Relaxed structures from a DFT study of Ga on Hf's site near the interface of amorphous HfO2 on amorphous InGaZn4O7

They can include metastable forms and reference structures, such as a clean host or a free molecule. Learned potentials proposed many of the starting structures, and made any amorphous part.

A periodic cell (Ga12Hf39In11O157Zn44, charge +1), relaxed in r2SCAN:
263
Lattice="11 0 0 0 11 0 0 0 26.5684" pbc="T T T"
O 4.386 8.549 0.097
O 10.938 7.084 0.54
O 2.937 6.414 0.628
In 1.483 2.521 0.781
O 6.755 8.932 0.931
O 9.717 9.477 0.859
Zn 0.142 10.782 1.046
Zn 7.349 7.083 1.11
O 6.174 5.534 1.315
Zn 5.906 1.747 1.417
O 1.282 4.461 1.436
Zn 2.852 8.331 1.407
O 1.866 9.943 1.378
O 5.159 10.938 1.519
In 7.984 10.474 1.59
O 10.86 1.571 1.989
Zn 4.424 6.006 1.961
Zn 3.308 0.037 2.119
Zn 10.167 7.912 2.167
O 7.807 1.416 2.294
O 2.623 1.853 2.415
O 5.397 3.216 2.537
Zn 5.526 9.122 2.533
O 8.891 4.116 2.672
Zn 6.917 4.343 2.7
Ga 9.3 2.352 2.755
O 8.426 7.253 2.779
O 4.203 7.793 2.848
Zn 1.466 5.167 3.181
O 3.448 5.409 3.59
O 0.121 6.51 3.632
O 7.032 9.95 3.585
Zn 0.987 1.841 3.675
In 3.734 3.205 3.699
O 10.259 9.179 3.891
O 3.973 10.607 3.994
In 9.041 5.711 4.113
Zn 5.778 0.261 4.36
O 1.718 3.518 4.41
O 9.966 1.888 4.497
Zn 8.219 8.705 4.464
O 7.081 4.897 4.612
Ga 3.596 7.037 4.596
O 2.187 8.372 4.556
Ga 0.405 7.961 4.749
Zn 10.156 10.95 4.698
O 5.032 2.095 5.017
O 1.263 0.314 5.084
Ga 2.733 10.046 5.161
Zn 6.37 3.389 5.495
O 8.278 7.205 5.672
O 5.051 7.41 5.665
Zn 1.063 4.702 5.883
O 10.061 4.982 5.853
Zn 9.574 3.088 6.087
Zn 6.525 6.175 6.074
O 8.907 10.399 6.078
O 2.398 6.112 6.223
O 6.01 10.886 6.368
Ga 1.178 1.38 6.63
O 0.104 7.957 6.561
O 7.779 2.446 6.719
Zn 5.376 9.013 6.69
Zn 4.669 1.345 6.75
Ga 7.71 0.528 6.894
O 0.477 3.034 6.924
O 5.372 4.555 6.895
O 3.291 9.503 6.877
In 9.484 6.596 7.321
O 2.853 1.149 7.372
Zn 10.227 9.602 7.356
Zn 3.712 5.337 7.47
Zn 1.996 7.711 7.526
O 0.083 0.358 7.717
O 7.666 5.538 7.998
O 6.365 8.369 8.286
In 6.591 3.695 8.442
O 5.217 2.076 8.495
Ga 2.666 10.502 8.452
O 7.735 0.305 8.71
Zn 0.652 3.93 8.714
O 9.416 8.437 8.734
O 10.699 5.614 8.752
O 3.482 6.933 8.805
O 1.44 9.148 8.823
O 2.617 4.197 8.899
Zn 3.326 2.41 9.224
Zn 4.643 8.385 9.364
Zn 5.805 0.558 9.497
Ga 0.248 0.979 9.458
In 6.771 6.504 9.6
O 4.226 10.294 9.555
O 2.066 0.843 9.815
O 10.684 2.656 9.835
In 7.723 9.383 9.761
O 5.365 4.956 10.069
In 10.932 9.009 10.312
Zn 8.304 1.405 10.442
O 7.363 3.164 10.448
O 10.108 10.971 10.45
In 3.302 5.57 10.452
Ga 10.286 5.96 10.485
O 6.083 8.087 10.778
O 8.44 6.187 10.914
O 6.903 0.071 11.031
O 4.051 2.19 11.096
O 0.518 7.176 11.099
Zn 5.558 3.44 11.43
In 3.423 0.047 11.477
O 8.955 8.893 11.46
Zn 8.393 4.346 11.657
Zn 10.702 2.669 11.79
O 10.403 4.613 11.775
O 1.715 9.849 11.854
O 3.73 7.038 11.975
O 2.28 4.677 12.104
Zn 2.057 7.994 12.145
Zn 9.31 10.624 12.311
O 9.028 1.681 12.383
Zn 2.656 2.711 12.403
Ga 5.209 8.025 12.456
Zn 8.389 7.474 12.614
O 4.828 9.822 12.627
Zn 6.276 0.108 12.839
O 0.953 1.846 12.999
Zn 0.563 5.526 13.11
O 5.095 4.127 13.256
O 6.577 7.198 13.389
O 3.665 0.924 13.477
O 8.116 4.283 13.604
Zn 1.235 10.852 13.551
Zn 3.376 5.04 13.72
O 6.464 1.83 13.764
O 1.417 7.207 13.791
O 10.46 9.996 13.779
Ga 8.203 2.445 13.903
O 7.812 10.386 13.892
Zn 6.422 5.288 14.003
O 9.548 6.781 14.036
O 2.802 3.14 14.41
Zn 10.79 8.188 14.497
Zn 4.106 10.272 14.605
Hf 4.707 2.309 14.715
O 10.897 4.371 14.665
O 4.577 8.24 14.744
O 7.979 9.194 14.771
O 2.202 9.767 14.943
Hf 0.891 2.654 14.993
O 9.468 1.984 15.211
Ga 6.389 7.916 15.339
Hf 9.201 5.308 15.38
Hf 2.643 7.709 15.407
Hf 9.389 10.837 15.356
O 2.988 5.731 15.475
O 0.572 0.719 15.617
O 7.197 6.187 15.67
O 4.89 0.647 15.978
O 5.002 3.749 16.103
O 7.998 3.853 16.293
O 0.798 7.786 16.301
O 7.721 0.555 16.395
O 10.178 9.552 16.574
O 1.711 3.312 16.749
O 6.088 8.932 16.917
Hf 1.336 10.233 16.901
O 5.074 6.366 17.038
Hf 3.337 4.695 17.224
O 9.734 6.024 17.19
O 2.982 8.812 17.2
Hf 8.656 2.162 17.404
Hf 6.479 4.88 17.373
Hf 6.052 10.959 17.495
Hf 10.448 7.801 17.793
O 2.065 0.723 17.926
O 10.224 0.921 18.046
Hf 4.532 7.912 18.14
O 10.168 3.43 18.197
Hf 0.948 2.278 18.416
O 4.888 4.265 18.54
O 2.926 6.261 18.458
O 7.538 3.301 18.678
O 0.431 9.514 18.703
O 7.66 0.587 18.836
O 7.535 5.994 18.765
O 8.828 8.683 18.82
O 4.941 9.882 18.854
O 2.345 3.781 19.131
O 5.211 1.519 19.181
Hf 9.107 4.809 19.341
O 0.476 7.055 19.403
Hf 9.474 10.615 19.522
O 5.589 7.458 19.839
Hf 4.221 3.178 20.08
Hf 1.833 5.614 20.154
Hf 7.663 7.723 20.212
O 0.78 1.89 20.4
Hf 7.246 2.008 20.505
Hf 1.156 8.785 20.474
O 2.497 10.309 20.513
Hf 4.455 10.954 20.451
O 10.917 4.66 20.602
O 9.142 1.251 20.731
O 8.6 3.708 20.913
O 8.981 6.414 20.855
O 2.726 7.496 20.868
O 5.885 3.461 21.119
O 10.908 10.334 21.055
O 3.444 1.606 21.203
O 8.389 9.56 21.184
O 6.247 0.429 21.348
O 3.473 4.832 21.263
Hf 10.31 2.734 21.551
Hf 4.709 7.389 21.708
Hf 1.69 0.676 21.855
O 4.746 9.452 21.854
O 10.972 7.927 22.072
O 6.77 7.98 22.128
O 1.34 5.789 22.352
Hf 10.141 5.889 22.486
O 5.755 5.886 22.631
O 7.53 2.313 22.736
O 1.563 3.019 22.747
Hf 6.611 9.995 22.714
Hf 9.919 9.826 22.841
O 10.854 1.094 22.898
Hf 6.508 4.049 23.011
O 1.643 9.649 22.965
O 10.283 3.912 23.213
Hf 2.806 4.44 23.16
O 8.267 5.449 23.438
O 3.633 7.353 23.421
Hf 1.589 7.603 23.432
O 4.581 3.426 23.615
O 8.303 10.818 23.561
O 8.885 8.192 23.727
O 2.409 0.895 23.79
Hf 7.118 7.055 24.084
O 5.707 0.509 24.22
Hf 0.476 2.369 24.493
O 10.951 6.668 24.475
O 6.097 8.852 24.494
Hf 7.713 1.448 24.649
O 10.773 9.685 24.74
Hf 4.088 1.797 24.845
O 2.434 5.645 24.781
Zn 9.138 4.094 24.925
O 7.21 3.549 25.005
Hf 1.85 10.346 25.019
O 9.528 2.02 25.076
O 5.622 6.046 25.238
O 2.094 8.327 25.284
O 2.381 2.933 25.42
Hf 3.926 7.073 25.462
Hf 9.866 8.077 25.629
O 10.98 4.043 25.739
O 3.66 10.978 25.795
O 8.187 7.015 25.9
O 0.844 0.866 26.033
Hf 5.556 10.116 26.075
O 7.258 0.338 26.322
Zn 5.923 4.356 26.298
O 5.103 2.558 26.359
Hf 1.078 5.63 26.362

A periodic cell (Ga12Hf39In11O157Zn44, net moment 1 μB), relaxed in r2SCAN:
263
Lattice="11 0 0 0 11 0 0 0 26.5684" pbc="T T T"
O 4.398 8.559 0.118
O 10.942 7.096 0.563
O 2.927 6.446 0.655
In 1.494 2.527 0.775
O 6.758 8.94 0.94
O 9.716 9.481 0.897
Zn 0.137 10.794 1.037
Zn 7.332 7.085 1.122
O 6.162 5.525 1.311
Zn 5.89 1.765 1.426
O 1.284 4.465 1.444
Zn 2.855 8.348 1.433
O 1.863 9.953 1.387
O 5.168 10.95 1.506
In 7.981 10.489 1.594
O 10.86 1.585 1.987
Zn 4.423 6.017 1.972
Zn 3.314 0.05 2.106
Zn 10.162 7.926 2.188
O 7.804 1.438 2.273
O 2.627 1.86 2.416
Zn 5.52 9.138 2.533
O 5.405 3.215 2.576
Ga 9.298 2.364 2.744
O 8.89 4.13 2.67
Zn 6.916 4.353 2.701
O 8.416 7.26 2.785
O 4.209 7.799 2.869
Zn 1.466 5.181 3.183
O 3.446 5.411 3.592
O 0.117 6.524 3.645
O 7.029 9.97 3.589
Zn 0.982 1.845 3.666
In 3.727 3.208 3.714
O 10.245 9.191 3.92
O 3.972 10.607 3.98
In 9.033 5.721 4.115
Zn 5.766 0.249 4.396
O 1.708 3.523 4.405
O 9.951 1.897 4.491
Zn 8.201 8.718 4.464
O 7.076 4.903 4.618
Ga 3.583 7.036 4.616
O 2.179 8.386 4.558
Zn 10.131 10.965 4.715
Ga 0.4 7.974 4.768
O 5.018 2.086 5.035
O 1.264 0.328 5.071
Ga 2.732 10.06 5.155
Zn 6.358 3.388 5.487
O 8.27 7.223 5.667
O 5.034 7.409 5.695
Zn 1.047 4.713 5.87
O 10.044 4.987 5.851
Zn 9.558 3.089 6.085
Zn 6.513 6.178 6.081
O 8.879 10.427 6.101
O 2.381 6.125 6.188
O 5.988 10.872 6.393
Ga 1.185 1.392 6.615
O 0.096 7.979 6.581
O 7.764 2.454 6.726
Zn 4.678 1.35 6.782
Zn 5.312 8.993 6.788
Ga 7.672 0.537 6.933
O 0.468 3.04 6.903
O 5.34 4.535 6.88
O 3.272 9.532 6.88
In 9.46 6.613 7.315
O 2.85 1.172 7.378
Zn 3.708 5.373 7.449
Zn 10.196 9.621 7.359
Zn 1.997 7.738 7.535
O 0.08 0.371 7.691
O 7.618 5.578 7.957
In 6.567 3.722 8.438
O 6.281 8.394 8.376
O 5.219 2.078 8.521
Ga 2.675 10.526 8.472
Zn 0.646 3.953 8.682
O 10.695 5.636 8.71
O 3.473 6.95 8.74
O 9.373 8.466 8.746
O 7.683 0.333 8.752
O 1.449 9.178 8.841
O 2.597 4.226 8.888
Zn 3.314 2.443 9.214
Ga 0.249 1.017 9.422
Zn 5.756 0.593 9.62
In 6.732 6.564 9.572
Zn 4.561 8.373 9.612
O 4.196 10.312 9.62
O 2.054 0.873 9.812
O 10.686 2.689 9.805
In 7.701 9.428 9.826
O 5.338 5.012 10.052
In 10.908 9.036 10.279
O 10.103 0 10.384
Zn 8.268 1.444 10.438
O 7.351 3.212 10.43
In 3.262 5.625 10.422
Ga 10.296 5.989 10.444
O 8.448 6.206 10.829
O 6.209 8.136 10.881
O 0.537 7.206 11.023
O 6.921 0.091 11.115
O 4.04 2.241 11.064
Zn 5.546 3.487 11.397
In 3.352 0.099 11.531
O 9 8.996 11.528
Zn 8.406 4.387 11.645
O 3.715 7.404 11.566
O 10.432 4.641 11.72
Zn 10.763 2.719 11.763
O 1.577 9.978 11.953
Zn 2.002 8.105 12.111
O 2.381 4.797 12.166
O 9.081 1.71 12.303
Zn 9.51 10.752 12.275
Zn 2.709 2.789 12.424
Zn 8.296 7.478 12.478
Ga 5.175 8.069 12.534
O 4.784 9.885 12.628
O 0.986 1.96 13.017
Zn 6.47 10.86 12.977
Zn 0.483 5.591 13.11
O 5.133 4.094 13.24
O 6.563 7.112 13.337
O 3.68 1.048 13.45
O 8.13 4.236 13.571
O 9.605 6.709 13.748
O 1.399 7.255 13.732
Zn 1.123 10.995 13.709
O 6.556 1.682 13.824
Zn 3.434 5.045 13.831
Ga 8.267 2.398 13.86
O 10.271 10.131 13.948
Zn 6.433 5.247 14.035
O 7.225 9.611 14.346
Zn 10.656 8.213 14.38
O 2.895 3.228 14.451
O 4.546 8.145 14.582
Zn 4.132 10.347 14.55
Hf 4.796 2.285 14.703
O 10.864 4.396 14.691
O 2.272 9.86 14.898
Hf 1.048 2.788 15.047
O 9.352 1.688 15.174
Hf 9.187 5.45 15.316
Hf 2.621 7.792 15.321
Ga 6.447 8.005 15.253
Hf 8.808 10.336 15.417
O 2.965 5.815 15.54
O 7.173 6.192 15.646
O 0.952 0.935 15.694
O 4.815 0.658 15.984
O 8.996 8.385 15.964
O 5.081 3.767 16.065
O 0.698 8.177 16.121
O 8.139 3.915 16.212
O 7.595 0.498 16.542
O 1.817 3.39 16.851
O 5.991 8.915 16.892
Hf 1.402 10.291 16.872
O 10.197 10.203 16.974
Hf 8.752 2.188 17.145
O 9.866 5.986 17.135
O 5.104 6.248 17.133
O 3.017 8.75 17.106
Hf 3.398 4.759 17.275
Hf 6.54 4.755 17.381
Hf 10.301 7.922 17.575
Hf 5.893 10.971 17.6
O 2.032 0.685 18.128
O 10.224 3.438 18.094
Hf 4.536 7.862 18.113
O 10.163 0.988 18.234
O 7.253 2.833 18.292
Hf 0.974 2.298 18.488
O 2.923 6.277 18.541
O 4.891 4.175 18.567
O 0.652 9.198 18.609
O 7.674 5.827 18.753
O 8.853 8.558 18.912
O 4.788 9.816 18.901
O 7.444 0.154 19.002
O 5.125 1.433 19.189
Hf 9.549 5.088 19.215
O 2.308 3.781 19.267
O 0.198 6.681 19.295
Hf 9.289 10.536 19.538
O 5.604 7.373 19.834
Hf 4.183 3.179 20.138
Hf 1.777 5.6 20.215
Hf 7.178 1.944 20.253
Hf 7.652 7.616 20.267
O 8.612 3.608 20.384
O 0.601 1.945 20.473
Hf 1.115 8.786 20.461
Hf 4.391 10.914 20.515
O 2.425 10.291 20.621
O 8.966 1.106 20.75
O 10.902 4.604 20.778
O 2.632 7.482 20.924
O 8.935 6.333 20.979
O 10.832 10.29 20.999
O 5.908 3.348 21.123
O 3.366 1.603 21.178
O 8.324 9.47 21.239
O 3.537 4.887 21.299
O 6.167 0.478 21.422
Hf 9.984 2.706 21.559
Hf 4.702 7.283 21.694
Hf 1.585 0.741 21.846
O 4.747 9.371 21.835
O 10.955 7.866 22.048
O 6.728 7.907 22.157
O 1.362 5.761 22.408
Hf 10.162 5.859 22.546
O 5.785 5.809 22.647
O 7.889 2.477 22.683
Hf 6.622 9.965 22.668
O 1.651 3.016 22.821
O 10.806 1.07 22.937
Hf 9.95 9.787 22.859
Hf 6.54 3.985 22.992
O 1.468 9.648 22.991
O 10.281 3.869 23.231
Hf 2.855 4.446 23.207
O 3.651 7.312 23.42
Hf 1.606 7.601 23.404
O 8.28 5.411 23.512
O 8.308 10.804 23.529
O 4.611 3.381 23.606
O 8.893 8.164 23.747
O 2.42 0.849 23.764
Hf 7.112 7.029 24.104
O 5.736 0.555 24.228
Hf 0.47 2.397 24.478
O 10.986 6.687 24.501
O 6.115 8.862 24.493
Hf 7.765 1.414 24.632
Hf 4.083 1.777 24.844
O 2.463 5.631 24.835
O 10.724 9.704 24.809
Zn 9.11 4.066 24.939
O 7.151 3.478 24.992
Hf 1.819 10.356 25.013
O 9.531 2.028 25.153
O 5.611 6.055 25.258
O 2.124 8.344 25.25
O 2.378 2.918 25.422
Hf 3.918 7.092 25.482
O 10.98 4.063 25.741
Hf 9.858 8.072 25.654
O 3.663 10.956 25.776
O 8.179 7.009 25.924
O 0.847 0.878 26.039
Hf 5.57 10.12 26.065
O 7.293 0.323 26.303
Zn 5.887 4.339 26.283
O 5.035 2.565 26.398
Hf 1.075 5.64 26.375

A periodic cell (Ga12Hf39In11O157Zn44, charge +1), relaxed in HSE06:
263
Lattice="11 0 0 0 11 0 0 0 26.5684" pbc="T T T"
O 4.385 8.549 0.081
O 10.939 7.083 0.531
O 2.932 6.417 0.608
In 1.494 2.52 0.771
O 6.752 8.928 0.924
O 9.714 9.48 0.864
Zn 0.148 10.786 1.038
Zn 7.349 7.074 1.1
O 6.163 5.53 1.314
Zn 5.911 1.738 1.401
O 1.29 4.457 1.41
Zn 2.848 8.337 1.383
O 1.862 9.946 1.402
O 5.149 10.932 1.507
In 7.976 10.465 1.571
O 10.876 1.582 1.977
Zn 4.415 6.024 1.954
Zn 3.303 0.046 2.131
Zn 10.171 7.903 2.167
O 7.833 1.397 2.268
O 2.628 1.868 2.402
O 5.407 3.192 2.542
Zn 5.519 9.127 2.52
Ga 9.309 2.344 2.737
O 8.889 4.103 2.676
Zn 6.91 4.341 2.698
O 8.434 7.229 2.776
O 4.187 7.803 2.841
Zn 1.474 5.159 3.158
O 3.454 5.409 3.584
O 0.124 6.496 3.641
O 7.03 9.94 3.575
Zn 0.993 1.847 3.673
In 3.742 3.205 3.687
O 10.258 9.164 3.903
O 3.962 10.609 4.006
In 9.044 5.69 4.11
Zn 5.768 0.24 4.378
O 1.733 3.523 4.393
Zn 8.219 8.665 4.417
O 9.973 1.883 4.476
O 7.085 4.886 4.606
Ga 3.593 7.039 4.587
O 2.18 8.365 4.579
Zn 10.152 10.944 4.699
Ga 0.4 7.944 4.758
O 5.019 2.112 5.024
O 1.265 0.316 5.09
Ga 2.725 10.041 5.169
Zn 6.371 3.39 5.515
O 5.047 7.419 5.647
O 8.28 7.186 5.667
O 10.058 4.971 5.846
Zn 1.066 4.687 5.872
Zn 6.515 6.178 6.041
Zn 9.581 3.071 6.075
O 8.911 10.429 6.089
O 2.397 6.098 6.225
O 6.007 10.89 6.375
Ga 1.182 1.363 6.644
O 0.09 7.943 6.566
O 7.782 2.443 6.723
Zn 5.36 9.006 6.712
Zn 4.664 1.354 6.752
Ga 7.702 0.534 6.904
O 0.483 3.018 6.921
O 5.389 4.572 6.912
O 3.283 9.506 6.885
In 9.478 6.574 7.313
Zn 10.202 9.593 7.344
O 2.855 1.136 7.38
Zn 3.713 5.34 7.479
Zn 1.996 7.702 7.532
O 0.106 0.334 7.733
O 7.682 5.529 8.033
O 6.346 8.363 8.307
O 5.226 2.089 8.495
In 6.589 3.708 8.454
Ga 2.664 10.493 8.468
O 7.727 0.293 8.714
Zn 0.648 3.924 8.716
O 9.391 8.434 8.728
O 10.69 5.611 8.753
O 3.482 6.922 8.808
O 1.448 9.136 8.845
O 2.618 4.196 8.924
Zn 3.329 2.406 9.231
Zn 4.633 8.371 9.41
Zn 5.798 0.556 9.489
Ga 0.264 0.962 9.467
In 6.781 6.506 9.605
O 4.225 10.29 9.571
O 2.077 0.837 9.818
O 10.7 2.635 9.838
In 7.707 9.385 9.765
O 5.374 4.968 10.08
In 10.893 8.993 10.27
Zn 8.295 1.407 10.449
O 7.361 3.169 10.447
In 3.318 5.571 10.456
Ga 10.281 5.961 10.482
O 10.127 10.956 10.457
O 6.118 8.085 10.787
O 8.442 6.181 10.917
O 6.901 0.078 11.028
O 4.052 2.183 11.102
O 0.484 7.199 11.096
Zn 5.552 3.439 11.431
O 8.941 8.895 11.448
In 3.44 0.048 11.49
Zn 8.407 4.343 11.655
Zn 10.707 2.663 11.791
O 10.418 4.613 11.762
O 3.729 7.13 11.864
O 1.746 9.885 11.885
O 2.318 4.699 12.126
Zn 2.036 8.014 12.126
Zn 9.323 10.611 12.312
O 9.033 1.683 12.384
Zn 2.672 2.717 12.422
Ga 5.213 8.04 12.448
Zn 8.381 7.469 12.604
O 4.848 9.833 12.644
Zn 6.296 0.118 12.842
O 0.963 1.866 13.013
Zn 0.57 5.526 13.11
O 5.099 4.124 13.266
O 6.564 7.203 13.393
O 3.701 0.941 13.478
O 8.121 4.283 13.604
Zn 1.231 10.856 13.562
O 6.48 1.836 13.781
Zn 3.377 5 13.775
O 1.429 7.217 13.782
O 10.457 9.998 13.793
Ga 8.213 2.448 13.904
O 7.824 10.383 13.911
Zn 6.43 5.287 14.005
O 9.542 6.784 14.036
O 2.808 3.126 14.437
Zn 10.793 8.184 14.492
Zn 4.106 10.278 14.607
Hf 4.724 2.305 14.726
O 10.896 4.375 14.666
O 4.57 8.232 14.745
O 7.966 9.221 14.775
Hf 0.887 2.658 15.003
O 2.211 9.782 14.963
O 9.465 1.991 15.219
Ga 6.382 7.914 15.335
Hf 9.199 5.315 15.381
Hf 2.639 7.72 15.407
Hf 9.392 10.844 15.367
O 2.973 5.743 15.499
O 0.562 0.721 15.619
O 7.192 6.191 15.672
O 4.906 0.647 15.984
O 5.002 3.758 16.109
O 8.001 3.864 16.301
O 0.792 7.816 16.293
O 7.728 0.565 16.406
O 10.173 9.567 16.593
O 1.698 3.318 16.756
O 6.086 8.929 16.913
Hf 1.331 10.235 16.902
O 5.071 6.36 17.049
Hf 3.339 4.699 17.238
O 9.738 6.041 17.181
O 2.982 8.8 17.204
Hf 8.657 2.172 17.41
Hf 6.476 4.881 17.378
Hf 6.061 10.954 17.497
Hf 10.45 7.813 17.796
O 2.055 0.729 17.92
O 10.22 0.933 18.055
Hf 4.54 7.916 18.136
O 10.165 3.436 18.2
Hf 0.943 2.282 18.416
O 4.888 4.258 18.542
O 2.933 6.261 18.476
O 7.54 3.306 18.681
O 0.435 9.514 18.707
O 7.66 0.589 18.839
O 7.537 5.996 18.769
O 8.834 8.684 18.83
O 4.943 9.886 18.85
O 2.348 3.784 19.126
O 5.214 1.519 19.191
Hf 9.102 4.808 19.346
O 0.482 7.061 19.404
Hf 9.47 10.62 19.525
O 5.591 7.47 19.842
Hf 4.218 3.177 20.082
Hf 1.834 5.618 20.157
Hf 7.666 7.722 20.214
O 0.777 1.893 20.401
Hf 4.457 10.956 20.449
Hf 7.243 2.009 20.509
Hf 1.156 8.787 20.478
O 2.5 10.306 20.52
O 10.911 4.662 20.603
O 9.139 1.25 20.735
O 8.602 3.702 20.911
O 8.98 6.409 20.852
O 2.717 7.491 20.888
O 5.883 3.462 21.117
O 10.905 10.331 21.052
O 3.441 1.602 21.192
O 8.389 9.559 21.187
O 6.245 0.426 21.346
O 3.456 4.813 21.268
Hf 10.309 2.731 21.549
Hf 4.713 7.401 21.712
Hf 1.687 0.677 21.849
O 4.755 9.455 21.852
O 10.969 7.921 22.072
O 6.772 7.979 22.126
O 1.334 5.78 22.352
Hf 10.142 5.88 22.474
O 5.752 5.893 22.633
O 7.514 2.315 22.734
O 1.548 3.008 22.747
Hf 6.618 9.994 22.71
Hf 9.92 9.827 22.841
O 10.855 1.089 22.897
Hf 6.499 4.054 23.006
O 1.624 9.647 22.956
O 10.276 3.911 23.205
Hf 2.791 4.426 23.16
O 8.265 5.455 23.43
O 3.632 7.362 23.417
Hf 1.587 7.596 23.422
O 4.571 3.428 23.61
O 8.303 10.823 23.558
O 8.881 8.206 23.736
O 2.422 0.886 23.773
Hf 7.121 7.059 24.085
O 5.709 0.51 24.219
Hf 0.463 2.369 24.493
O 10.951 6.673 24.469
O 6.101 8.855 24.484
Hf 7.704 1.449 24.64
O 10.776 9.684 24.74
Hf 4.086 1.792 24.837
O 2.431 5.652 24.767
Zn 9.131 4.095 24.914
O 7.202 3.551 24.991
Hf 1.849 10.347 24.995
O 9.517 2.029 25.071
O 5.622 6.057 25.235
O 2.096 8.332 25.267
O 2.376 2.93 25.406
Hf 3.921 7.077 25.448
Hf 9.868 8.079 25.625
O 10.979 4.046 25.725
O 3.658 10.975 25.778
O 8.195 7.011 25.894
O 0.85 0.87 26.02
Hf 5.553 10.115 26.069
O 7.25 0.337 26.315
O 5.098 2.558 26.348
Zn 5.915 4.359 26.286
Hf 1.074 5.63 26.345
